Relaxed structures from a DFT study of Cu on Al's site at the Al core of the 30° Shockley partial in AlAs (F-43m)

They can include metastable forms and reference structures, such as a clean host or a free molecule. Learned potentials proposed many of the starting structures, and made any amorphous part.

The defect in the dipole's cell (Al287As288Cu, charge -2), relaxed in r2SCAN:
576
Lattice="21.4726 -19.6914 0.9582 20.3661 19.6914 -0.876 0 0 16.0645" pbc="T T T"
As 12.513 9.432 -0.386
Al 14.854 10.246 -0.254
Al 28.769 10.233 -0.313
As 17.218 6.144 -0.208
As 24.188 6.129 -0.177
Al 26.502 6.941 -0.232
Al 19.543 6.956 -0.174
As 19.514 9.411 -0.188
As 26.465 9.4 -0.234
Al 21.833 10.225 -0.182
As 14.876 12.695 -0.238
Al 17.201 13.52 -0.151
Al 24.145 13.499 -0.176
Al 24.263 3.67 -0.122
As 21.834 12.684 -0.146
As 17.281 15.976 -0.063
As 24.169 15.959 -0.099
Al 15.237 0.422 0.037
Al 22.073 0.397 0.025
Al 19.601 16.803 -0.036
As 12.992 -0.456 0.125
Al 26.913 -2.867 0.211
As 31.704 -3.588 0.345
Al 13.013 -2.92 0.28
Al 31.685 -6.061 0.449
Al 10.741 -6.307 0.466
As 10.777 -3.894 0.471
As 8.4 -7.014 0.594
Al 6.098 -2.898 0.712
Al 34.093 -2.841 0.776
As 6.149 -0.424 0.852
Al 3.907 0.446 0.96
As 41.279 -0.423 1.071
Al 38.967 0.401 1.123
As 34.226 -0.38 1.223
As 4.235 2.89 1.208
Al 6.593 3.695 1.272
As 6.654 6.154 1.371
Al 34.548 3.747 1.48
As 34.581 6.202 1.518
As 32.24 3.015 1.637
Al 9.001 6.95 1.55
Al 11.353 10.285 1.601
As 11.44 2.825 1.663
As 13.707 6.146 1.704
Al 29.956 7.005 1.66
As 29.936 9.454 1.679
As 9.596 -0.61 1.758
Al 13.763 3.69 1.781
Al 27.732 3.672 1.825
As 20.709 6.133 1.841
As 27.664 6.139 1.771
Al 23.028 6.946 1.831
Al 16.042 6.96 1.789
As 16.025 9.413 1.765
As 22.994 9.404 1.822
Al 18.35 10.234 1.82
Al 25.308 10.216 1.782
As 25.299 12.674 1.815
As 30.086 -0.432 1.919
As 18.459 2.861 1.889
As 25.422 2.856 1.893
Al 20.78 3.676 1.901
As 18.366 12.69 1.856
Al 20.685 13.511 1.874
Al 23.057 16.803 1.939
As 23.257 -0.422 2.036
Al 25.571 0.396 2
As 20.745 15.971 1.963
As 16.304 -0.412 2.099
Al 11.785 0.412 2.053
Al 18.61 0.41 2.051
As 18.759 -16.82 2.212
Al 21.068 -15.99 2.173
As 21.142 -13.526 2.249
Al 21.138 -6.148 2.248
As 21.076 -3.691 2.179
Al 16.435 -2.869 2.208
Al 23.398 -2.877 2.18
Al 16.523 -12.694 2.31
Al 23.463 -12.706 2.255
As 16.528 -10.234 2.335
As 23.49 -10.244 2.281
Al 18.841 -9.422 2.287
Al 25.819 -9.426 2.321
As 18.819 -6.963 2.268
As 25.813 -6.967 2.292
As 14.136 -3.704 2.308
As 28.102 -3.685 2.263
Al 30.441 -2.84 2.282
Al 32.233 0.651 2.296
Al 14.177 -6.165 2.352
Al 28.148 -6.142 2.355
Al 9.562 -3.012 2.397
As 30.498 -10.267 2.462
Al 11.892 -9.453 2.467
As 11.877 -7.001 2.498
As 32.845 -6.935 2.502
Al 7.238 -6.206 2.614
Al 35.195 -6.145 2.718
As 7.254 -3.753 2.669
Al 7.498 0.421 2.739
As 35.241 -3.689 2.817
Al 37.593 -2.893 2.911
As 2.843 -0.422 2.978
Al 0.545 0.417 3.037
As 37.822 -0.433 3.121
Al 35.511 0.36 3.212
As 7.817 2.831 3.265
As 35.665 2.852 3.45
Al 33.43 6.993 3.546
Al 10.187 3.603 3.603
As 10.182 6.084 3.588
As 12.514 9.424 3.636
Al 31.149 3.812 3.676
As 31.101 6.252 3.665
Al 12.513 6.953 3.691
Al 28.778 10.244 3.702
As 14.943 2.86 3.83
As 28.889 2.854 3.825
As 17.215 6.13 3.81
As 24.193 6.133 3.838
Al 19.541 6.95 3.844
Al 26.506 6.952 3.782
As 19.517 9.407 3.829
As 26.471 9.413 3.781
Al 14.852 10.242 3.761
Al 21.837 10.226 3.835
As 14.87 12.701 3.786
Al 24.163 13.509 3.84
As 21.949 2.857 3.918
Al 17.279 3.676 3.88
Al 24.262 3.674 3.893
As 21.849 12.687 3.87
Al 17.202 13.514 3.867
As 24.222 15.975 3.916
As 26.692 -0.423 4.044
Al 22.098 0.401 4.033
Al 29.006 0.37 3.964
As 17.26 15.972 3.967
Al 19.585 16.8 3.983
As 19.794 -0.418 4.052
Al 15.083 0.414 4.075
As 22.221 -16.811 4.175
Al 17.597 -16.002 4.234
Al 24.548 -15.981 4.182
As 17.603 -3.695 4.212
As 24.576 -3.695 4.209
Al 19.911 -2.874 4.177
Al 26.908 -2.872 4.241
As 12.745 -0.424 4.19
As 17.666 -13.531 4.304
As 24.626 -13.52 4.267
Al 19.978 -12.709 4.265
Al 26.959 -12.701 4.329
As 19.998 -10.244 4.292
As 26.997 -10.237 4.344
Al 22.319 -9.426 4.286
As 15.35 -6.974 4.343
As 22.305 -6.966 4.265
Al 17.659 -6.152 4.278
Al 24.633 -6.152 4.286
Al 12.954 -2.879 4.301
As 13.065 -10.252 4.445
Al 15.371 -9.431 4.355
Al 29.335 -9.412 4.447
As 29.349 -6.94 4.392
As 31.708 -3.584 4.375
Al 10.686 -6.147 4.49
Al 31.687 -6.069 4.481
As 10.643 -3.654 4.502
As 8.392 -6.992 4.61
Al 6.174 -2.896 4.724
Al 34.096 -2.855 4.83
As 6.437 -0.43 4.819
Al 4.091 0.415 4.947
Al 32.288 0.658 4.89
As 41.212 -0.424 5.1
Al 38.907 0.404 5.175
As 4.266 2.873 5.216
As 34.428 -0.443 5.27
Al 6.611 3.683 5.272
As 6.663 6.146 5.376
Al 34.571 3.743 5.484
As 34.59 6.198 5.535
Al 9.004 6.948 5.561
Al 11.351 10.283 5.621
As 11.395 2.794 5.704
As 32.28 2.994 5.658
As 13.695 6.125 5.726
Al 29.951 7.009 5.69
As 29.934 9.458 5.698
Al 13.74 3.663 5.808
Al 27.723 3.676 5.82
As 27.659 6.142 5.784
Al 16.033 6.948 5.802
Al 23.029 6.944 5.847
As 16.022 9.403 5.775
As 22.992 9.402 5.839
Al 18.349 10.228 5.834
Al 25.306 10.212 5.8
As 25.293 12.668 5.838
As 18.464 2.861 5.905
As 25.414 2.856 5.906
Al 20.784 3.676 5.917
As 20.71 6.132 5.858
As 18.369 12.685 5.869
Al 20.687 13.509 5.885
Al 23.063 16.808 5.938
As 30.28 -0.37 5.965
Al 18.624 0.409 6.036
Al 25.538 0.396 6.036
As 20.751 15.97 5.967
As 16.324 -0.419 6.053
As 23.233 -0.425 6.064
As 18.743 -16.819 6.232
Al 21.057 -15.99 6.192
As 21.071 -3.693 6.199
Al 16.436 -2.875 6.208
Al 23.391 -2.88 6.196
As 21.136 -13.526 6.266
Al 16.529 -12.693 6.328
Al 23.457 -12.699 6.273
As 23.49 -10.238 6.297
Al 18.841 -9.423 6.306
Al 25.821 -9.419 6.342
As 18.817 -6.963 6.29
As 25.82 -6.958 6.308
Al 21.135 -6.15 6.267
As 14.137 -3.712 6.286
As 28.127 -3.665 6.278
Al 30.472 -2.804 6.332
Al 11.654 0.397 6.272
As 16.529 -10.234 6.356
As 11.879 -7.007 6.445
Al 14.182 -6.17 6.351
Al 28.158 -6.127 6.38
As 30.498 -10.27 6.478
Al 11.891 -9.456 6.451
As 32.839 -6.938 6.528
Al 7.232 -6.217 6.643
Al 9.534 -3.008 6.636
As 7.231 -3.769 6.726
Al 35.188 -6.149 6.755
As 35.22 -3.694 6.857
Al 37.571 -2.889 6.95
As 2.869 -0.414 6.923
Al 0.562 0.415 7.01
Al 7.365 0.445 6.962
As 37.764 -0.425 7.183
As 9.538 -0.601 7.258
Al 35.454 0.418 7.334
As 7.779 2.864 7.303
As 35.662 2.886 7.481
Al 10.164 3.62 7.634
As 10.173 6.095 7.607
Al 33.425 6.998 7.56
Al 31.131 3.747 7.678
As 31.111 6.205 7.671
Al 12.508 6.958 7.708
As 12.513 9.425 7.654
Al 28.768 10.234 7.72
As 14.966 2.863 7.843
As 28.859 2.875 7.833
As 17.217 6.144 7.827
Al 26.501 6.941 7.802
As 19.513 9.411 7.847
As 26.464 9.401 7.799
Al 14.854 10.237 7.772
As 14.878 12.684 7.8
Al 29.049 0.418 7.933
As 21.947 2.854 7.938
Al 17.288 3.692 7.893
Al 24.263 3.67 7.913
As 24.187 6.129 7.857
Al 19.543 6.956 7.859
Al 21.832 10.225 7.851
As 21.833 12.683 7.889
Al 17.201 13.518 7.878
Al 24.144 13.499 7.858
As 24.17 15.959 7.936
As 26.733 -0.414 8.031
As 17.277 15.972 7.978
Al 19.597 16.8 7.992
As 19.759 -0.416 8.077
Al 15.237 0.422 8.069
Al 22.073 0.397 8.059
As 22.226 -16.813 8.183
Al 24.554 -15.984 8.186
As 17.586 -3.689 8.231
As 24.575 -3.691 8.218
Al 19.899 -2.872 8.195
Al 26.906 -2.868 8.25
As 12.992 -0.456 8.158
Al 17.602 -15.999 8.264
As 17.667 -13.529 8.324
As 24.627 -13.524 8.274
Al 19.978 -12.708 8.285
Al 26.963 -12.712 8.339
As 20.001 -10.245 8.309
Al 22.32 -9.426 8.304
As 22.307 -6.966 8.28
Al 17.648 -6.149 8.296
Al 24.634 -6.149 8.302
Al 13.013 -2.92 8.313
As 26.996 -10.247 8.358
Al 15.36 -9.427 8.372
As 15.334 -6.966 8.363
As 29.344 -6.946 8.412
As 31.696 -3.59 8.411
As 13.045 -10.232 8.46
Al 29.332 -9.416 8.465
Al 10.741 -6.307 8.499
Al 31.683 -6.066 8.513
As 10.777 -3.894 8.504
As 8.399 -7.013 8.627
Al 6.098 -2.898 8.746
Al 34.084 -2.852 8.913
As 6.149 -0.424 8.885
Al 3.906 0.444 8.993
As 41.271 -0.425 9.102
Al 38.955 0.394 9.187
As 4.234 2.888 9.241
As 34.229 -0.393 9.289
Al 6.592 3.693 9.305
As 6.653 6.152 9.404
Al 34.547 3.737 9.522
As 34.581 6.195 9.548
Al 8.999 6.95 9.583
Al 11.349 10.297 9.638
As 11.44 2.825 9.696
As 32.241 2.999 9.674
As 13.706 6.146 9.739
Al 29.957 7.003 9.692
As 29.936 9.453 9.709
As 9.596 -0.61 9.791
Al 13.763 3.691 9.815
As 27.664 6.139 9.802
Al 16.039 6.967 9.822
As 16.019 9.42 9.8
Al 25.307 10.216 9.815
As 25.298 12.674 9.848
As 18.458 2.862 9.923
As 25.423 2.854 9.925
Al 20.78 3.677 9.935
Al 27.732 3.673 9.861
As 20.708 6.133 9.875
Al 23.027 6.946 9.865
As 22.992 9.404 9.855
Al 18.346 10.24 9.853
As 18.358 12.695 9.892
Al 20.677 13.512 9.907
As 30.093 -0.457 9.957
Al 25.574 0.394 10.038
As 20.736 15.972 9.996
Al 23.049 16.803 9.972
As 16.304 -0.412 10.132
As 23.259 -0.423 10.068
Al 11.785 0.412 10.086
Al 18.61 0.41 10.084
As 18.756 -16.825 10.249
Al 21.064 -15.994 10.207
As 21.076 -3.692 10.209
Al 16.436 -2.869 10.241
Al 23.398 -2.878 10.211
As 21.139 -13.53 10.282
Al 16.521 -12.696 10.346
Al 23.459 -12.709 10.288
As 23.486 -10.248 10.314
Al 18.84 -9.423 10.319
As 18.818 -6.964 10.3
As 25.804 -6.973 10.323
Al 21.137 -6.149 10.28
As 14.137 -3.704 10.34
As 28.079 -3.692 10.286
As 16.527 -10.236 10.366
Al 25.814 -9.43 10.355
Al 14.178 -6.165 10.384
Al 28.137 -6.144 10.398
Al 9.562 -3.012 10.431
Al 30.428 -2.876 10.388
Al 32.231 0.638 10.368
As 30.497 -10.27 10.497
Al 11.892 -9.453 10.499
As 11.877 -7.002 10.53
As 32.847 -6.933 10.546
Al 7.237 -6.205 10.647
Al 35.195 -6.095 10.745
As 7.253 -3.753 10.703
Al 7.498 0.421 10.771
As 35.196 -3.689 10.905
Al 37.515 -2.916 10.942
As 2.839 -0.422 11.01
Al 0.538 0.412 11.071
As 37.797 -0.448 11.16
Al 35.479 0.344 11.334
As 7.818 2.83 11.298
As 35.669 2.854 11.484
Al 10.186 3.604 11.636
As 10.182 6.085 11.621
Al 33.431 6.991 11.577
Al 31.149 3.809 11.71
As 31.102 6.252 11.694
Al 12.511 6.961 11.724
As 12.513 9.429 11.669
Al 28.779 10.243 11.733
As 17.212 6.136 11.843
Al 26.506 6.953 11.815
As 26.471 9.413 11.813
Al 14.845 10.268 11.795
As 14.855 12.719 11.823
As 14.943 2.862 11.863
As 28.889 2.852 11.856
Al 17.278 3.681 11.913
Al 24.263 3.673 11.925
As 24.193 6.133 11.87
Al 19.539 6.954 11.876
As 19.514 9.411 11.862
Al 21.834 10.229 11.867
As 21.844 12.69 11.902
Al 17.18 13.529 11.9
Al 24.158 13.509 11.872
As 24.217 15.975 11.948
Al 29.025 0.367 12
As 21.95 2.856 11.951
As 17.237 15.981 11.997
Al 19.558 16.798 12.013
As 19.795 -0.419 12.084
As 26.703 -0.425 12.076
Al 15.083 0.415 12.108
Al 22.099 0.4 12.065
As 22.218 -16.814 12.208
Al 24.544 -15.984 12.215
As 17.605 -3.694 12.245
As 24.571 -3.696 12.241
Al 19.913 -2.874 12.21
As 12.746 -0.423 12.223
Al 17.591 -15.999 12.27
As 17.668 -13.527 12.338
As 24.623 -13.524 12.299
Al 19.978 -12.707 12.298
As 19.998 -10.243 12.324
Al 22.318 -9.426 12.319
As 22.302 -6.967 12.297
Al 17.659 -6.152 12.31
Al 24.631 -6.153 12.319
Al 12.955 -2.879 12.334
Al 26.904 -2.878 12.273
Al 26.955 -12.705 12.361
As 26.991 -10.244 12.375
Al 15.371 -9.43 12.387
As 15.351 -6.973 12.375
As 29.344 -6.95 12.42
As 31.754 -3.565 12.373
As 13.066 -10.253 12.476
Al 29.326 -9.411 12.479
Al 10.687 -6.147 12.523
Al 31.667 -6.001 12.499
As 10.643 -3.655 12.535
As 8.393 -6.992 12.642
Al 6.169 -2.896 12.756
Cu 34.057 -2.872 12.851
As 6.435 -0.43 12.851
Al 4.089 0.414 12.979
Al 32.351 0.643 12.96
As 41.206 -0.426 13.132
Al 38.893 0.39 13.207
As 4.265 2.872 13.248
As 34.419 -0.518 13.332
Al 6.611 3.684 13.304
As 6.663 6.147 13.408
Al 34.569 3.743 13.513
As 34.59 6.202 13.566
Al 9.005 6.953 13.592
Al 11.35 10.311 13.646
As 11.395 2.796 13.737
As 32.276 3.001 13.689
Al 29.953 7.01 13.719
As 29.935 9.458 13.73
Al 13.74 3.666 13.84
Al 27.724 3.676 13.848
As 13.695 6.128 13.758
As 27.66 6.142 13.815
Al 16.031 6.957 13.835
As 16.017 9.413 13.809
Al 25.306 10.212 13.832
As 18.464 2.862 13.935
As 25.416 2.855 13.938
Al 20.784 3.677 13.948
As 20.71 6.133 13.889
Al 23.029 6.945 13.878
As 22.992 9.402 13.87
Al 18.344 10.236 13.866
As 18.361 12.691 13.899
As 25.293 12.669 13.869
Al 20.679 13.512 13.918
As 30.296 -0.371 13.992
As 20.741 15.973 13.996
Al 23.054 16.808 13.97
As 16.325 -0.419 14.085
As 23.235 -0.425 14.096
Al 18.625 0.41 14.067
Al 25.541 0.393 14.062
Al 21.05 -15.992 14.223
As 21.073 -3.692 14.233
Al 16.437 -2.875 14.24
Al 23.394 -2.88 14.231
As 18.74 -16.825 14.262
As 21.136 -13.527 14.298
Al 23.455 -12.7 14.305
As 23.489 -10.239 14.33
Al 18.842 -9.42 14.338
As 18.818 -6.962 14.322
As 25.818 -6.959 14.34
Al 21.136 -6.15 14.3
As 14.139 -3.711 14.318
As 28.124 -3.661 14.31
Al 30.49 -2.822 14.28
Al 11.654 0.398 14.305
Al 16.527 -12.689 14.36
As 16.53 -10.23 14.389
Al 25.819 -9.419 14.372
Al 14.182 -6.17 14.383
Al 28.155 -6.122 14.397
As 30.501 -10.266 14.507
Al 11.892 -9.457 14.482
As 11.88 -7.007 14.477
As 32.844 -6.916 14.537
Al 7.232 -6.217 14.674
Al 9.533 -3.008 14.667
Al 35.183 -6.067 14.788
As 7.23 -3.769 14.756
As 35.198 -3.645 14.825
Al 37.514 -2.899 14.984
As 2.869 -0.414 14.954
Al 0.562 0.415 15.036
Al 7.364 0.446 14.993
As 37.753 -0.424 15.219
As 9.538 -0.601 15.289
Al 35.436 0.446 15.288
As 7.779 2.865 15.335
As 35.667 2.908 15.517
As 10.174 6.097 15.639
Al 33.426 7.001 15.589
Al 10.164 3.622 15.666
Al 31.129 3.756 15.697
As 31.11 6.213 15.705
Al 12.508 6.963 15.738
Al 29.048 0.416 15.933
As 14.966 2.863 15.875
As 28.859 2.875 15.863
Al 17.288 3.692 15.924
As 21.948 2.854 15.969
As 19.759 -0.416 16.108
As 26.733 -0.414 16.064
As 22.226 -16.813 16.213
Al 24.553 -15.983 16.217
Al 19.9 -2.872 16.227
Al 17.603 -15.99 16.291
As 24.629 -13.523 16.305
Al 19.981 -12.703 16.315
As 20.003 -10.241 16.341
Al 22.323 -9.423 16.336
As 22.309 -6.964 16.313
Al 17.648 -6.148 16.328
Al 24.637 -6.147 16.333
As 17.587 -3.688 16.263
As 24.58 -3.69 16.257
As 17.671 -13.521 16.355
Al 26.964 -12.71 16.369
As 26.997 -10.245 16.389
Al 15.361 -9.425 16.404
As 15.335 -6.965 16.395
As 29.346 -6.942 16.436
As 13.046 -10.23 16.493
Al 29.334 -9.412 16.49
